Simulation summary

According to harmonic transition-state theory on RPBE//rev-vdW-DF2, the H-transfer step from adsorbed AlHCl to the Mo(110) surface, AlHCl* → AlCl* + H* has a log10 of the forward rate constant in s⁻¹ at 200 °C of 11.7, a log10 of the forward rate constant in s⁻¹ at 300 °C of 12.0, a log10 of the forward rate constant in s⁻¹ at 400 °C of 12.2 and a log10(k_rev/s⁻¹) at 300 °C, per site at unit coverages of 10.6.
According to harmonic transition-state theory on r2SCAN+rVV10//rev-vdW-DF2, the reaction Mo((CH3)3CN)2(N(CH3)2)2(NH)* → Mo((CH3)3CN)2(N(CH3)2)(NH)* + N(CH3)2* on Mo/N-terminated β-Mo2N(001) (remark: the same calculation in rev-vdW-DF2 missed its lab check on barriers) has a log10 of the forward rate constant in s⁻¹ at 200 °C of 9.0, a log10 of the forward rate constant in s⁻¹ at 300 °C of 9.6 and a log10 of the forward rate constant in s⁻¹ at 400 °C of 10.0.
At the harmonic transition-state theory on optB88-vdW//rev-vdW-DF2 level, the reaction CH2CHC* → CHCHC* + H* on Ni(111) (remark: the same calculation in rev-vdW-DF2 missed its lab check on barriers) shows a log10 of the forward rate constant in s⁻¹ at 200 °C of 7.5, a log10 of the forward rate constant in s⁻¹ at 300 °C of 8.5, a log10 of the forward rate constant in s⁻¹ at 400 °C of 9.2 and a log10(k_rev/s⁻¹) at 300 °C, per site at unit coverages of 8.1.
According to harmonic transition-state theory on RPBE//rev-vdW-DF2, HCN(a) → CN(a) + H(a) on NiAl(110)-Al/Ni has a log10 of the forward rate constant in s⁻¹ at 200 °C of 3.0, a log10 of the forward rate constant in s⁻¹ at 300 °C of 4.8, a log10 of the forward rate constant in s⁻¹ at 400 °C of 6.1, a log10(k_rev/s⁻¹) at 300 °C, per site at unit coverages of 3.5 and a log₁₀ of the surface reaction probability per collision from the gas phase at 300 °C of -8.7.
At the harmonic transition-state theory on RPBE//rev-vdW-DF2 level, the reaction CCC(C)CCHCO* → CHCC(C)CC* + CO* on Ru(10-11) shows a log10 of the forward rate constant in s⁻¹ at 200 °C of 11.6, a log10 of the forward rate constant in s⁻¹ at 300 °C of 12.0, a log10 of the forward rate constant in s⁻¹ at 400 °C of 12.3 and a log10(k_rev/s⁻¹) at 300 °C, per site at unit coverages of 1.3.
At the harmonic transition-state theory on RPBE//rev-vdW-DF2 level, splitting of chemisorbed SiBr2I into adsorbed SiBr2 and an iodine adatom on Si-terminated TaSi2(10-12) shows a log10 of the forward rate constant in s⁻¹ at 200 °C of 11.4, a log10 of the forward rate constant in s⁻¹ at 300 °C of 11.6 and a log10 of the forward rate constant in s⁻¹ at 400 °C of 11.8.
At the harmonic transition-state theory on RPBE//rev-vdW-DF2 level, the reaction H2O* + O* → 2 OH* on Si-terminated NbSi2(10-12) (remark: the surface itself rearranges) shows a log10 of the forward rate constant in site⁻¹ s⁻¹ at 200 °C and unit coverages of 10.0, a log10 of the forward rate constant in site⁻¹ s⁻¹ at 300 °C and unit coverages of 10.1 and a log10 of the forward rate constant in site⁻¹ s⁻¹ at 400 °C and unit coverages of 10.3.
At the harmonic transition-state theory on rev-vdW-DF2 level, the surface step Co(CH2CHCH2)* + H* → Co* + CH3CHCH2* on a CoSi(100) surface terminated by both Co and Si (remark: this method missed its lab check on barriers; the saddle is only one stage's, and another may be higher; DFT didn't follow the whole path; the saddle is mainly another motion than the bond's breaking) shows a log10 of the forward rate constant in site⁻¹ s⁻¹ at 200 °C and unit coverages of 2.0, a log10 of the forward rate constant in site⁻¹ s⁻¹ at 300 °C and unit coverages of 3.9, a log10 of the forward rate constant in site⁻¹ s⁻¹ at 400 °C and unit coverages of 5.3 and a log10(k_rev/s⁻¹) at 300 °C, per site at unit coverages of 8.8.
According to harmonic transition-state theory on r2SCAN+rVV10//rev-vdW-DF2, CH2NH2(ads) → CHNH2(ads) + H(ads) on Ni-terminated δ-Ni2Si(100) (axes b < a < c) (remark: the same calculation in rev-vdW-DF2 missed its lab check on barriers) has a log10 of the forward rate constant in s⁻¹ at 200 °C of 6.1, a log10 of the forward rate constant in s⁻¹ at 300 °C of 7.3, a log10 of the forward rate constant in s⁻¹ at 400 °C of 8.2 and a log10(k_rev/s⁻¹) at 300 °C, per site at unit coverages of 9.2.
According to harmonic transition-state theory on optB88-vdW//rev-vdW-DF2, SiOC(CF3)(CHC(CF3)(O))* dissociation to Si* + hfac* on the (111) facet of copper (hfac: hexafluoroacetylacetonate) (remark: the same calculation in rev-vdW-DF2 missed its lab check on barriers; only an estimate, as no saddle converged) has a log10 of the forward rate constant in s⁻¹ at 200 °C of 9.8, a log10 of the forward rate constant in s⁻¹ at 300 °C of 10.5, a log10 of the forward rate constant in s⁻¹ at 400 °C of 11.0 and a log10(k_rev/s⁻¹) at 300 °C, per site at unit coverages of 12.7.
According to harmonic transition-state theory on rev-vdW-DF2, the reaction SiH4* + Br* → SiH3* + HBr* on Si-terminated ZrSi2(021) (axes c < a < b) (remark: this method missed its lab check on barriers; a lower path, on which other bonds change too, may exist) has a log10 of the forward rate constant in site⁻¹ s⁻¹ at 200 °C and unit coverages of -5.3, a log10 of the forward rate constant in site⁻¹ s⁻¹ at 300 °C and unit coverages of -2.1, a log10 of the forward rate constant in site⁻¹ s⁻¹ at 400 °C and unit coverages of 0.2 and a log10(k_rev/s⁻¹) at 300 °C, per site at unit coverages of 3.9.
According to harmonic transition-state theory on optB88-vdW//rev-vdW-DF2, the reaction CO* → C* + O* on Si-terminated C54-TiSi2(111) (remark: the same calculation in rev-vdW-DF2 missed its lab check on barriers; the surface itself rearranges; a much lower path may exist; only an estimate, as no saddle converged) has a log10 of the forward rate constant in s⁻¹ at 200 °C of 2.1, a log10 of the forward rate constant in s⁻¹ at 300 °C of 3.8, a log10 of the forward rate constant in s⁻¹ at 400 °C of 5.0, a log10(k_rev/s⁻¹) at 300 °C, per site at unit coverages of -4.7 and a log₁₀ of the surface reaction probability per collision from the gas phase at 300 °C of -1.2.
According to harmonic transition-state theory on r2SCAN+rVV10//rev-vdW-DF2, the reaction HMe-amd* → Me-amd* + H* on Ru/Si-terminated CsCl-type RuSi(110) (HMe-amd: N,N'-dimethylacetamidine, Me-amd: N,N'-dimethylacetamidinate) (remark: the same calculation in rev-vdW-DF2 missed its lab check on barriers) has a log10 of the forward rate constant in s⁻¹ at 200 °C of 6.1, a log10 of the forward rate constant in s⁻¹ at 300 °C of 7.1, a log10 of the forward rate constant in s⁻¹ at 400 °C of 7.9, a log10(k_rev/s⁻¹) at 300 °C, per site at unit coverages of 3.7 and a log₁₀ of the surface reaction probability per collision from the gas phase at 300 °C of 0.0.
At the harmonic transition-state theory on RPBE//rev-vdW-DF2 level, the decomposition of surface-bound Al(C2H5)F2 to surface-bound AlF2 and C2H5 on aluminum-terminated Al3Ti(110) shows a log10 of the forward rate constant in s⁻¹ at 200 °C of 6.9, a log10 of the forward rate constant in s⁻¹ at 300 °C of 7.9, a log10 of the forward rate constant in s⁻¹ at 400 °C of 8.6, a log10(k_rev/s⁻¹) at 300 °C, per site at unit coverages of 10.7 and a log₁₀ of the surface reaction probability per collision from the gas phase at 300 °C of -0.6.
According to harmonic transition-state theory on rev-vdW-DF2, CH3C(O)2CHC(CH2)O* + O* → CH3C(O)2CC(CH2)O* + OH* on Rh(211) (remark: this method missed its lab check on barriers) has a log10 of the forward rate constant in site⁻¹ s⁻¹ at 200 °C and unit coverages of -3.0, a log10 of the forward rate constant in site⁻¹ s⁻¹ at 300 °C and unit coverages of -0.2, a log10 of the forward rate constant in site⁻¹ s⁻¹ at 400 °C and unit coverages of 1.8 and a log10(k_rev/s⁻¹) at 300 °C, per site at unit coverages of -1.8.
According to harmonic transition-state theory on optB88-vdW//rev-vdW-DF2, CHNH* → CH* + NH* on TaN(10-11) (ε phase, N-term.) (remark: the same calculation in rev-vdW-DF2 missed its lab check on barriers) has a log10 of the forward rate constant in s⁻¹ at 200 °C of -3.4, a log10 of the forward rate constant in s⁻¹ at 300 °C of -0.4, a log10 of the forward rate constant in s⁻¹ at 400 °C of 1.7 and a log10(k_rev/s⁻¹) at 300 °C, per site at unit coverages of -9.6.
According to harmonic transition-state theory on rev-vdW-DF2, CNH(a) → CN(a) + H(a) on the Si-terminated (112) face of the tetragonal polymorph of MoSi2 (remark: this method missed its lab check on barriers) has a log10 of the forward rate constant in s⁻¹ at 200 °C of 3.4, a log10 of the forward rate constant in s⁻¹ at 300 °C of 5.4, a log10 of the forward rate constant in s⁻¹ at 400 °C of 6.7 and a log10(k_rev/s⁻¹) at 300 °C, per site at unit coverages of 1.2.
According to harmonic transition-state theory on optB88-vdW//rev-vdW-DF2, the surface reaction CH3NC(CH3)(O)NCH3_ads → CH3NC(CH3)O_ads + CH3N_ads over Ir(111) (remark: the same calculation in rev-vdW-DF2 missed its lab check on barriers) has a log10 of the forward rate constant in s⁻¹ at 200 °C of 10.4, a log10 of the forward rate constant in s⁻¹ at 300 °C of 10.9, a log10 of the forward rate constant in s⁻¹ at 400 °C of 11.3 and a log10(k_rev/s⁻¹) at 300 °C, per site at unit coverages of -5.0.
At the harmonic transition-state theory on r2SCAN+rVV10//rev-vdW-DF2 level, the reaction N2* → 2 N* on Si-terminated MnP-type RhSi(011) (axes b < a < c) (remark: the same calculation in rev-vdW-DF2 missed its lab check on barriers; a much lower path may exist) shows a log10 of the forward rate constant in s⁻¹ at 200 °C of -24.2, a log10 of the forward rate constant in s⁻¹ at 300 °C of -18.4, a log10 of the forward rate constant in s⁻¹ at 400 °C of -14.3, a log10(k_rev/s⁻¹) at 300 °C, per site at unit coverages of -1.2 and a log₁₀ of the surface reaction probability per collision from the gas phase at 300 °C of -30.5.
According to harmonic transition-state theory on optB88-vdW//rev-vdW-DF2, CNH* → NH* + C* on Si-terminated PtSi(011) (b < a < c setting) (remark: the same calculation in rev-vdW-DF2 missed its lab check on barriers; the surface itself rearranges) has a log10 of the forward rate constant in s⁻¹ at 200 °C of -11.5, a log10 of the forward rate constant in s⁻¹ at 300 °C of -7.5, a log10 of the forward rate constant in s⁻¹ at 400 °C of -4.7 and a log10(k_rev/s⁻¹) at 300 °C, per site at unit coverages of 2.0.
According to harmonic transition-state theory on rev-vdW-DF2, the reaction CH2CHCH2O* → CH2CHCH2* + O* on Co(0001) (remark: this method missed its lab check on barriers) has a log10 of the forward rate constant in s⁻¹ at 200 °C of 8.6, a log10 of the forward rate constant in s⁻¹ at 300 °C of 9.5, a log10 of the forward rate constant in s⁻¹ at 400 °C of 10.0 and a log10(k_rev/s⁻¹) at 300 °C, per site at unit coverages of 1.5.
According to harmonic transition-state theory on rev-vdW-DF2, the reaction HCN* → CN* + H* on Al-terminated θ-CuAl2(001) (remark: this method missed its lab check on barriers; the surface itself rearranges) has a log10 of the forward rate constant in s⁻¹ at 200 °C of 4.3, a log10 of the forward rate constant in s⁻¹ at 300 °C of 6.0, a log10 of the forward rate constant in s⁻¹ at 400 °C of 7.2, a log10(k_rev/s⁻¹) at 300 °C, per site at unit coverages of 8.6 and a log₁₀ of the surface reaction probability per collision from the gas phase at 300 °C of 0.0.
At the harmonic transition-state theory on RPBE//rev-vdW-DF2 level, the reaction Al(N(CH3)2)(C2H5)* → Al(N(CH3)2)* + C2H5* on Al/Sc-terminated Al3Sc(111) shows a log10 of the forward rate constant in s⁻¹ at 200 °C of 0.4, a log10 of the forward rate constant in s⁻¹ at 300 °C of 2.6, a log10 of the forward rate constant in s⁻¹ at 400 °C of 4.2 and a log10(k_rev/s⁻¹) at 300 °C, per site at unit coverages of 5.3.
At the harmonic transition-state theory on optB88-vdW//rev-vdW-DF2 level, CH3CH(CH3)OH ligand detachment from Ti(CH3CH(CH3)OH)(NH)* to give Ti(NH)* and CH3CH(CH3)OH* on the N/Ti termination of TiN(100) (remark: the same calculation in rev-vdW-DF2 missed its lab check on barriers) shows a log10 of the forward rate constant in s⁻¹ at 200 °C of 3.6, a log10 of the forward rate constant in s⁻¹ at 300 °C of 5.3, a log10 of the forward rate constant in s⁻¹ at 400 °C of 6.5 and a log10(k_rev/s⁻¹) at 300 °C, per site at unit coverages of 10.8.
At the harmonic transition-state theory on r2SCAN+rVV10//rev-vdW-DF2 level, splitting of chemisorbed CH3N into adsorbed CH3 and a nitrogen adatom on Si-terminated Mo3Si(110) (remark: the same calculation in rev-vdW-DF2 missed its lab check on barriers) shows a log10 of the forward rate constant in s⁻¹ at 200 °C of -6.4, a log10 of the forward rate constant in s⁻¹ at 300 °C of -2.9, a log10 of the forward rate constant in s⁻¹ at 400 °C of -0.5 and a log10(k_rev/s⁻¹) at 300 °C, per site at unit coverages of -2.4.
At the harmonic transition-state theory on r2SCAN+rVV10//rev-vdW-DF2 level, the reaction CH2CNCH2* → CH2CNCH* + H* on Al-terminated RuAl(100) (remark: the same calculation in rev-vdW-DF2 missed its lab check on barriers; the barrier may be too low, as DFT didn't follow the whole path) shows a log10 of the forward rate constant in s⁻¹ at 200 °C of -3.7, a log10 of the forward rate constant in s⁻¹ at 300 °C of -0.7, a log10 of the forward rate constant in s⁻¹ at 400 °C of 1.4 and a log10(k_rev/s⁻¹) at 300 °C, per site at unit coverages of 7.8.
According to harmonic transition-state theory on rev-vdW-DF2, the reaction Al(CH3CH(CH2)CH3)(N(CH3)2)* → Al(N(CH3)2)* + CH3CH(CH2)CH3* on Al-terminated γ-TiAl(110) (remark: this method missed its lab check on barriers) has a log10 of the forward rate constant in s⁻¹ at 200 °C of 4.1, a log10 of the forward rate constant in s⁻¹ at 300 °C of 5.5, a log10 of the forward rate constant in s⁻¹ at 400 °C of 6.6 and a log10(k_rev/s⁻¹) at 300 °C, per site at unit coverages of 12.8.
According to harmonic transition-state theory on optB88-vdW//rev-vdW-DF2, breakdown of CNH2 already adsorbed on Ni/Si-terminated NiSi(111) into NH2* and adsorbed C (remark: the same calculation in rev-vdW-DF2 missed its lab check on barriers) has a log10 of the forward rate constant in s⁻¹ at 200 °C of 6.1, a log10 of the forward rate constant in s⁻¹ at 300 °C of 7.5 and a log10 of the forward rate constant in s⁻¹ at 400 °C of 8.5.
At the harmonic transition-state theory on r2SCAN+rVV10//rev-vdW-DF2 level, the reaction AlF* → Al* + F* on W(110) (remark: the same calculation in rev-vdW-DF2 missed its lab check on barriers) shows a log10 of the forward rate constant in s⁻¹ at 200 °C of -0.7, a log10 of the forward rate constant in s⁻¹ at 300 °C of 1.6, a log10 of the forward rate constant in s⁻¹ at 400 °C of 3.2, a log10(k_rev/s⁻¹) at 300 °C, per site at unit coverages of 8.9 and a log₁₀ of the surface reaction probability per collision from the gas phase at 300 °C of 0.0.
At the harmonic transition-state theory on RPBE//rev-vdW-DF2 level, splitting of chemisorbed Al(CH3)3I into adsorbed Al(CH3)3 and an iodine adatom on Al-terminated Al3Ta(110) (remark: only an estimate, as no saddle converged) shows a log10 of the forward rate constant in s⁻¹ at 200 °C of 12.0, a log10 of the forward rate constant in s⁻¹ at 300 °C of 12.3, a log10 of the forward rate constant in s⁻¹ at 400 °C of 12.5 and a log10(k_rev/s⁻¹) at 300 °C, per site at unit coverages of 11.0.
According to harmonic transition-state theory on rev-vdW-DF2, CH3(a) → CH2(a) + H(a) on HfN(100)-Hf/N (remark: this method missed its lab check on barriers; the program warned about an electronic state) has a log10 of the forward rate constant in s⁻¹ at 200 °C of -3.0, a log10 of the forward rate constant in s⁻¹ at 300 °C of -0.3, a log10 of the forward rate constant in s⁻¹ at 400 °C of 1.5 and a log10(k_rev/s⁻¹) at 300 °C, per site at unit coverages of 6.2.